Computed values

[RPBE ΔSCF on r2SCAN+rVV10 geometries] fully NH-covered TiN(111), with NH on the N sites that continue the bulk lattice, surface N atom (bonded to 2 H and 3 Ti; donating an H bond to Br; 0.2 Å above the adsorbate-free surface's top heavy atom) beside reacted HBr (split into Br (with no bond to the surface) and H (on N)), surface coverage 1.08 nm⁻² (remark: its lab check passed, but had no case like this; an idealized termination; other products may be lower): core-level N 1s binding energy (from the Fermi level, calibrated to one measured line) = 397.68 eV, core-level N 1s binding-energy shift (relative to the substrate's own line) = 0.46 eV
[G0W0@ωB97X-D3(BJ)//ωB97X-D3(BJ)] gaseous ZrH2, name: zirconium dihydride (remark: not checked against measurements): binding energy of occupied level 1 (counted from the highest, with levels of like energy grouped) = 7.1 eV, binding energy of occupied level 2 (counted from the highest, with levels of like energy grouped) = 7.3 eV, binding energy of occupied level 3 (counted from the highest, with levels of like energy grouped) = 9.8 eV, binding energy of occupied level 4 (counted from the highest, with levels of like energy grouped) = 10.6 eV, binding energy of occupied level 5 (counted from the highest, with levels of like energy grouped) = 10.7 eV, binding energy of occupied level 6 (counted from the highest, with levels of like energy grouped) = 36.2 eV
[r²SCAN] amorphous In-Zn-O with In:Zn = 1:3, Zn atom (bonded to 4 O; 3.69 Å from the defect) at an O vacancy (charge +2; the missing O was bonded to 4 Zn; nearest metals Zn at 2.2 Å, Zn at 2.4 Å, Zn at 2.5 Å, Zn at 2.8 Å and Zn at 3.5 Å) (remark: not checked against measurements; a learned potential made the glass; without the cell's charged background, about 0.2 eV higher per unit of positive charge; with the core hole its sign may differ): initial-state Zn 1s binding-energy shift (relative to its element's mean in the defect-free film) = 0.30 eV, initial-state Zn 1s binding-energy shift (relative to the same atom without the defect) = 0.28 eV
[transition-state theory with Eckart tunneling on ωB97M-V//ωB97X-D3(BJ)] gas-phase reaction Cu(iPr-amd) + O → Cu(CH3CH(CH3)NC(CH2)NCH(CH3)CH3) + OH, iPr-amd: N,N'-diisopropylacetamidinate (remark: not checked against measurements; in ωB97M-V at 300 °C it's limited by collisions, so only an upper bound; overstated, as the saddle lies below the reactants; the pair may be trapped as a complex): log10 of the reaction probability per collision (100 °C, high-pressure limit) = 0.0, log10 of the reaction probability per collision (200 °C, high-pressure limit) = 0.0, log10 of the reaction probability per collision (300 °C, high-pressure limit) = 0.0, log10 of the reaction probability per collision (400 °C, high-pressure limit) = 0.0
[HSE06 on r2SCAN geometries] amorphous In-Ga-O with In:Ga = 2:1, O atom (bonded to 1 In and 2 Ga; 2.70 Å from the defect) at an O vacancy holding one H (charge +1; as H on metal; the missing O was bonded to 4 In; nearest metals In at 2.2 Å, In at 2.2 Å, In at 2.4 Å, In at 2.6 Å and In at 3.6 Å) (remark: such values missed their lab check; a learned potential made the glass): quadrupole coupling C_Q of ¹⁷O = 5.69 MHz
[r2SCAN molecular dynamics] (100) germanium substrate, originally bare with buckled dimers in a p(2×2) pattern, that has taken up 12.5 × 10¹⁴ F atoms cm⁻², recoil ejection of GeF from the surface, collective outward surface-normal recoil of 5.754 eV on GeF, 2 Ge-Ge and 2 Ge-F substrate bonds, Ge 1.73 Å below the highest atom, 1.28 nm² cell, 0 K, one trajectory: rise of the GeF (at 15.71 fs) = 0.53 Å, rise of the GeF (at 33.33 fs) = 1.03 Å, rise of the GeF (at 52.95 fs) = 1.52 Å, rise of the GeF (at 75.83 fs) = 2.06 Å, rise of the GeF (at 98.71 fs) = 2.56 Å, rise of the GeF (at 121.6 fs) = 3.02 Å
[r2SCAN on HSE06 geometries] MgO [Fm-3m], B on Mg's site next to a vacancy of Mg, charge 0, spin 1/2, about Cs symmetry, nucleus: Mg with 6 O at 2.03 to 2.14 Å, 2.14 Å from the atom with the most spin, mean of 2 alike, the lower in isotropic coupling's size of 2 such (remark: HSE06, which gave the structure, may spread the hole too far): quadrupole coupling eQVzz/h of ²⁵Mg = -4.34 MHz, net spin on the atom (in its Voronoi cell) = -0.004 electrons
[HSE06 on r2SCAN+rVV10 geometries] free-standing Hf0.5Zr0.5O2 slab (parent phase: tetragonal P42/nmc, orientation: (110), cation layers: 6), 2 O replaced (2 F for each) per 26 Å² surface cell per side, layer-by-layer Hf/Zr ordering, indices of the 3.6 × 3.6 × 5.2 Å bulk cell (remark: not checked against measurements; the bare film is only metastable; it may have no barrier to the lower form; only metastable): energy change from the bare film (per O replaced by 2 F, taking up HF and giving off H2O, negative if favorable) = -2.598 eV, change in ionisation energy from the bare film (from the bulk band edge, mean of both faces) = 0.20 eV
[GGA-PBEsol] a single Co adatom on Mo(110) under 1.5% of biaxial tension (remark: not checked against measurements; functionals disagree on its spin): hopping diffusion barrier in the easiest direction = 0.525 eV
[PBEsol ΔSCF on r2SCAN+rVV10 geometries] H–Si(100)(2×1) with one Si–H bond per dimer atom, surface Si atom (bonded to 3 Si, and to Sb of the adsorbate; level with the adsorbate-free surface's top heavy atom) beside the adsorbed product of the step Si-H* + Sb(OEt)3 → Si-Sb(OEt)2* + EtOH, surface coverage 0.85 nm⁻² (remark: its lab check passed, but had no case like this; the product may have lower forms; less sure, as electrons probably drifted into a level that the hole pulls down): core-level Si 2p3/2 binding energy (from the vacuum level of the adsorbate-free surface, calibrated to one measured line) = 104.08 eV, core-level Si 2p3/2 binding-energy shift (relative to the substrate's own line) = 0.09 eV
[r2SCAN+rVV10] hafnium sulfide HfS2 [P-3m1, no. 164], (0001) cleavage, 1T polytype, cleaved between atomic planes 3.00 Å apart, S-terminated on both sides: traction (at a rigid opening of 1.05 Å) = 1.30 GPa, traction (at a rigid opening of 1.4 Å) = 1.02 GPa, traction (at a rigid opening of 1.9 Å) = 0.68 GPa, traction (at a rigid opening of 2.6 Å) = 0.39 GPa, traction (at a rigid opening of 3.6 Å) = 0.20 GPa
[PBEsol on HSE06 geometries] beta-Si3N4 [P63/m], C on Si's site next to Ge on Si's site, charge +1, spin 1/2, about C1 symmetry, nucleus: Si with 4 N at 1.72 to 1.73 Å, 1.72 Å from the atom with the most spin (remark: the isotropic part lacks core polarization): isotropic ²⁹Si hyperfine coupling a = 23.4 MHz, axial ²⁹Si hyperfine coupling b (A∥ = a + 2b) = 0.78 MHz
[rev-vdW-DF2] Al(CH3)2Cp adsorbed on Al/Cu-terminated η2-CuAl(001) (axes b < c < a) (remark: this method missed its lab check): formation energy (against Al(CH3)2Cp(g)) = -1.55 eV, formation energy (against Al(s), CH4(g) and H2(g)) = 5.50 eV
[r²SCAN] titanium silicide TiSi [Pnma, no. 62], Os atom occupying a Ti lattice site (Os_Ti), rich limits from the elemental reference phases or the onset of spontaneous vacancy formation, neglecting secondary compound phases (remark: not checked against measurements): solution energy (Ti-rich, Os from bulk Os) = 2.14 eV, solution energy (Si-rich, Os from bulk Os) = 0.53 eV
[LDA on rescaled PBEsol geometries] Ni (335) [Fm-3m, no. 225], unreconstructed (111) vicinal (remark: not checked against measurements): work function = 5.26 eV; vs measured: Ni (Fm-3m): work function 5.15 eV (clean metal electrode)
[HSE06 at r2SCAN's lattice] zinc-blende CdTe, H–vacancy defect pair (H_i–V_Te), charge -1, C2v symmetry, local vibrational mode: the 2nd highest of 3, a bend or wag of H across its bonds to Cd and Cd (remark: the cell may be too small): harmonic wavenumber (64-site cell, one k-point) = 559 cm-1
[GGA-PBEsol] Se at the coincidence-site-lattice interface Cu(111)/bcc Ta(110), one solute per 0.78 nm² of interface, lattice-matched at 14:10 surface cells with a 10.2° twist, mismatch strain of 3.1% and -2.7% taken up by Ta (remark: the same calculation in r2SCAN missed its lab check; an idealized interface, with no sites tried inside the Ta; the conductor would break within itself first): Rice-Wang change in the work of separation per solute atom (negative if embrittling) (solute on the Ta fracture surface) = -3.17 eV
[r2SCAN+rVV10] wurtzite AlN with Zn on 25% of the cation sites and Sn on 25% of the cation sites, stress-free, one quasi-random Al24Zn12Sn12N48 cell: mean Bader charge of Zn = 1.10 e
[HSE06 on r2SCAN geometries] amorphous indium gallium zinc oxide with an atomic ratio of In:Ga:Zn = 1:3:6, O atom (bonded to 1 Ga and 2 Zn at 1.79 to 1.94 Å), pristine structure from quench run 6 (remark: such values missed their lab check; a learned potential made the glass): quadrupole coupling C_Q of ¹⁷O = -4.35 MHz
[HSE06 on r2SCAN geometries] amorphous In-Ga oxide (In:Ga = 1:1), Ga atom (neighbours O at 1.82, 1.83 and 1.86 Å; H at 1.60 Å; nearest metal Ga at 3.13 Å; 1.6 Å from the defect) at an O vacancy with one H 2.1 Å away (charge -1; as H on metal; the missing O was bonded to 3 Ga; the metals nearest to the vacant site are Ga at 1.7 Å, In at 1.7 Å, Ga at 2.7 Å, Ga at 3.3 Å and Ga at 3.4 Å) (remark: such values missed their lab check; a learned potential made the glass; metals trap two of the electrons, and in HSE06 such forms are almost never as stable as charge +1; includes a lasting rearrangement of the glass): quadrupole coupling C_Q of ⁷¹Ga = -11.7 MHz, field-gradient asymmetry η = 0.60
[r2SCAN ΔSCF on HSE06 geometries] HfO2/SiO2 on Si0.75Ge0.25(001) strained to Si, O atom (bonded to 2 Si at 1.65 to 1.66 Å with an angle of 160°; 2.7 Å from the defect's centre; 2.4 Å into the amorphous SiO2 from the Si0.75Ge0.25/SiO2 interface at the channel's upper face) at a Si dangling bond (backed by one Ge, one O and one Si) with added OH (charge 0; 0.2 Å into the amorphous SiO2 from the Si0.75Ge0.25/SiO2 interface at the channel's upper face) in a stack (remark: atoms' shifts narrowly missed their lab check; one small model of the interface; the alloy is an ordered stand-in): core-level O 1s binding-energy shift (relative to the mean line inside the amorphous SiO2 on the channel's upper face without the defect) = 0.33 eV
[PBEsol on r2SCAN geometries] IrAl [Pm-3m], Re on Ir's site (remark: not checked against measurements; may not be converged with the cell's size): solution energy (against bulk Re and bulk Ir) = 0.89 eV
[PBEsol on r2SCAN+rVV10 geometries] a free-standing (001) film of 6 cation layers cut from monoclinic (P21/c) ZrO2, 2×1 cell, bare, doped with 2 In for Zr and 1 O vacancy per 54 Å² cell, dopants in the outermost cation layer (remark: not checked against measurements): solution energy (taking up bixbyite In2O3 and giving off monoclinic ZrO2) = 0.142 eV per In, change on doping in the vacuum-level step (face near the dopants minus far face) = -0.48 eV
[r2SCAN-D4//ωB97X-D3(BJ)] gas-phase dissociative electron attachment e⁻ + PtHMe(cod) → PtMe(cod)⁻ (rearranged) + H, cod: 1,5-cyclooctadiene (remark: not checked against measurements): thermochemical threshold energy at 0 K = 2.35 eV
[r2SCAN+rVV10] chlorinated alpha-Al2O3 (0001) with 5.1 terminal Cl per nm² plus 5.1 bridging OH per nm², O atom (in C9H21O3Ti; bonded to C and Ti, and to Al of the surface; one of 2 alike) of the adsorbed product of the step O-H* + Ti(OiPr)4 → O-Ti(OiPr)3* + iPrOH, surface coverage 0.73 nm⁻² (remark: the product may have lower forms): bond length O-C = 1.47 Å, bond length O-Ti = 1.95 Å, bond length O-Al (to the surface) = 1.92 Å, height above the adsorbate-free surface's top heavy atom = -0.6 Å
[HSE] Bi3SbTe6 [R-3m], interstitial Ta, an ordered alloy (remark: a lower state may be missing; spin-orbit coupling matters here, and is left out; less sure for a partly filled d or f shell; a charge may not be stable; an unsure finite-size correction; this method missed its lab check): transition level above valence band (+5/+3) = 0.21 eV, transition level below conduction band (+5/+3) = 0.51 eV
[r²SCAN] anatase TiO2 (I41/amd) with H on 3.12% of the O sites (1.8×10²¹ cm⁻³), periodic array of neutral dopants, at the undoped r2SCAN lattice, no spin-orbit coupling (remark: the same calculation in HSE06 missed its lab check): theoretical change in the band gap (undoped host with as many electrons in jellium) = 0.085 eV, optical effective mass (undoped host with as many electrons in jellium) = 1.11 m_e, unscreened plasma energy (undoped host with as many electrons in jellium) = 1.51 eV
[r²SCAN] amorphous indium gallium zinc oxide with an atomic ratio of In:Ga:Zn = 2:1:3, H atom (of a hydroxyl; nearest O at 0.987 and 1.84 Å; its O has Ga at 2.02 Å (which has 6 O), Zn at 2.08 Å (4 O)) at interstitial H (charge +1; as a hydroxyl; nearest metals Zn at 2.3 Å, Ga at 2.5 Å, Ga at 2.6 Å, In at 2.6 Å and In at 2.9 Å) (remark: such values missed their lab check, which had only other elements; a learned potential made the glass): quadrupole coupling C_Q of ²H = 0.226 MHz, field-gradient asymmetry η = 0.03
[ωB97X-D3(BJ)] gaseous Ru(OH)F4: dipole moment = 1.69 D
[HSE06 on r2SCAN geometries] amorphous In-Ga-Zn oxide (In:Ga:Zn = 5:1:6), O atom (bonded to 2 In and 1 Zn at 1.92 to 2.15 Å), defect-free, quenched sample 5 (remark: such values missed their lab check; a learned potential made the glass): quadrupole coupling C_Q of ¹⁷O = 5.19 MHz
[TASK] O vacancy with 2 neighboring O replaced by 2 N, near the a-SiO2/a-InGaZnO4 interface, 3.3 Å from interface 1 on the amorphous InGaZnO4 side (remark: one site in one model; includes a wider rearrangement of the stack; an unsure charge correction; the same calculation in HSE06 missed its lab check): transition level above valence band of amorphous InGaZnO4 (+6/+5) = 1.16 eV, transition level above valence band of amorphous InGaZnO4 (+5/0) = 1.04 eV
[ωB97M-V/SMD//B3LYP-D4] oxidation of the Ge–Ge bond in the germanium cluster model Ge(GeH3)(OH)F–GeH3 by peracetic acid in aqueous solution, 1 M etchant, +3 explicit H2O, multi-step oxidation (remark: this method missed its lab check; B3LYP-D4 and ωB97M-V disagree, so the saddle may be misplaced; probably too high, as this functional overestimates saddles with a long O-O bond; ωB97M-V's barriers for Ge and SiGe are far above those from measured etch rates): gas-phase electronic part of the Gibbs energy barrier at 25 °C = 30.2 kJ/mol, continuum solvation part of the Gibbs energy barrier at 25 °C = 17.2 kJ/mol, zero-point part of the Gibbs energy barrier at 25 °C = 1.7 kJ/mol, thermal enthalpy part of the Gibbs energy barrier at 25 °C = -0.4 kJ/mol, entropic (-TΔS) part of the Gibbs energy barrier at 25 °C = 56.9 kJ/mol